DFT results

1. amorphous-phase InGaZnO4, Zn atom (with a share of the trapped electrons; neighbours O at 1.99, 2.00 and 2.02 Å; nearest metal Ga at 2.44 Å; 1.86 Å from the defect) at an O vacancy holding one H (charge -1; as H on metal; the missing O was bonded to 3 In and 1 Ga; nearest metals Ga at 1.5 Å, Zn at 1.9 Å, Ga at 2.2 Å, Zn at 3.2 Å and Ga at 3.3 Å): r2SCAN ΔSCF (remark: not checked against measurements; a learned potential made the glass; metals trap two of the electrons, and in HSE06 such forms are almost never as stable as charge +1; without the cell's charged background, about 0.2 eV higher per unit of positive charge) Zn 2p binding energy relative to the average for zinc in the defect-free film -0.41 eV